DFT results

crystal, symmetry, case, functional, remark, result
quartz (SiO2), P3221, "B_{Si}-V_{O} pair, spin magnetic moments of 0 and 1 μB in charge states +1 and 0, respectively, metastable in charge state 0", HISS, one vibration describes it poorly; such values missed their lab check, "dimensionless Huang–Rhys coupling constant S for the defect relaxing in charge state +1 from its charge 0 geometry 88; effective mode energy in charge state +1, one-dimensional +1/0 configuration coordinate 33 meV; effective mode energy in charge state 0, one-dimensional +1/0 configuration coordinate 17 meV; emission bandwidth at 0 K for hole capture by a center of charge 0 0.54 eV"
monoclinic HfO2, P21/c, "Be_{Hf} defect, spin magnetic moments of 0 and 1 μB in charge states 0 and -1, respectively, metastable in charge state -1", DD-r2SCAN, it has rearranged away from the named sites; the same atoms are lower as another defect; one charge is never the lowest (negative U); one vibration describes it poorly; from an extrapolated curve; such values missed their lab check, dimensionless Huang–Rhys coupling constant S for the defect relaxing in charge state 0 from its charge -1 geometry 36
β-Si3N4, P63/m, "Ta_{Si} defect, net spin moment: 1 μB for charge -2, 0 μB for charge -3", HISS, one vibration describes it poorly; such values missed their lab check, "dimensionless Huang–Rhys coupling constant S for the defect relaxing in charge state -2 from its charge -3 geometry 34; effective mode energy in charge state -2, one-dimensional -2/-3 configuration coordinate 51 meV; dimensionless Huang–Rhys coupling constant S for the defect relaxing in charge state -3 from its charge -2 geometry 30; effective mode energy in charge state -3, one-dimensional -2/-3 configuration coordinate 42 meV"
InGaZnO4, P2/m, "Sn_{In}-V_{O} pair, ordered cation arrangement, In site coordinated by 6 O (mean bond 2.19 Å), O site coordinated by 1 Ga + 3 In (mean bond 2.15 Å), magnetization 0 μB in the +3 charge state and 1 μB in the +2 charge state, metastable geometry in the +2 charge state", HISS, one charge is never the lowest (negative U); the pair isn't bound at some charges; one vibration describes it poorly; such values missed their lab check, "dimensionless Huang–Rhys coupling constant S for the defect relaxing in charge state +3 from its charge +2 geometry 58; effective mode energy in charge state +3, one-dimensional +3/+2 configuration coordinate 20 meV; effective mode energy in charge state +2, one-dimensional +3/+2 configuration coordinate 19 meV; emission bandwidth at 0 K for hole capture by a center of charge +2 0.41 eV"
β-Ga2O3, C2/m, "interstitial C, net spin 1 μB at charge +3 and 0 μB at charge +2, in a metastable form at charge +2", DD-r2SCAN, one charge is never the lowest (negative U); a lower electronic state was found; one vibration describes it poorly; such values missed their lab check, "dimensionless Huang–Rhys coupling constant S for the defect relaxing in charge state +3 from its charge +2 geometry 68; effective mode energy in charge state +3, one-dimensional +3/+2 configuration coordinate 32 meV; dimensionless Huang–Rhys coupling constant S for the defect relaxing in charge state +2 from its charge +3 geometry 55; effective mode energy in charge state +2, one-dimensional +3/+2 configuration coordinate 39 meV"
diamond cubic Si, -, "Be_{i} defect, net spin moment: 0 μB for charge +2, 1 μB for charge +1", HISS, one vibration describes it poorly; such values missed their lab check, "dimensionless Huang–Rhys coupling constant S for the defect relaxing in charge state +2 from its charge +1 geometry 3.1; effective mode energy in charge state +2, one-dimensional +2/+1 configuration coordinate 26 meV; dimensionless Huang–Rhys coupling constant S for the defect relaxing in charge state +1 from its charge +2 geometry 3.8; effective mode energy in charge state +1, one-dimensional +2/+1 configuration coordinate 22 meV; emission bandwidth at 0 K for hole capture by a center of charge +1 0.02 eV"
alpha-Al2O3, R-3c, "Br_{O} defect, net spin moment: 0 μB for charge +1, 1 μB for charge 0", HISS, one charge is never the lowest (negative U); one vibration describes it poorly; from an extrapolated curve; such values missed their lab check, dimensionless Huang–Rhys coupling constant S for the defect relaxing in charge state 0 from its charge +1 geometry 74